First-principles data

Formula; Symmetry; Case; Method; Remark; Result
4H-silicon carbide; P6_3mc; Mg–C complex (Mg(Si)–C(Si)), 4H polytype, Si(h) and Si(k) sites, q = +1, S = 3/2, symmetry ~Cs; DD-PBE0 on HSE06 geometries; -; "combined contribution of all carbon atoms to the net spin magnetisation 2.77 electrons; combined contribution of all magnesium atoms to the net spin magnetisation 0.09 electrons; combined contribution of all silicon atoms to the net spin magnetisation 0.14 electrons"
carbon; Fd-3m; vacancy–Mg complex (v(C)–Mg(C)), charge state -1, total spin 3/2, point group close to C2h; PBEsol on HSE06 geometries; "the ground state is unsure; not a gapped ground state in this method"; "combined contribution of all carbon atoms to the net spin magnetisation 2.87 electrons; combined contribution of all magnesium atoms to the net spin magnetisation 0.13 electrons"
monoclinic HfO2; P21/c; C on O's site next to Zr on Hf's site, charge -1, spin 1/2, on the O site with 4 Hf at a mean 2.20 Å, about C1 symmetry; r2SCAN on HSE06 geometries; this charge is never the stable one; "combined contribution of all carbon atoms to the net spin magnetisation 0.69 electrons; combined contribution of all hafnium atoms to the net spin magnetisation 0.09 electrons; combined contribution of all oxygen atoms to the net spin magnetisation 0.20 electrons; combined contribution of all zirconium atoms to the net spin magnetisation 0.03 electrons"
β-silicon nitride; -; Si–C complex (Si(N)–C(N)), charge state -1, total spin 1/2, N sites with CN = 3 (avg. N–Si 1.73 Å) and CN = 3 (avg. 1.73 Å), point group ≈ C1; r2SCAN on HSE06 geometries; this charge is never the stable one; "combined contribution of all carbon atoms to the net spin magnetisation 0.09 electrons; combined contribution of all nitrogen atoms to the net spin magnetisation 0.27 electrons; combined contribution of all silicon atoms to the net spin magnetisation 0.64 electrons"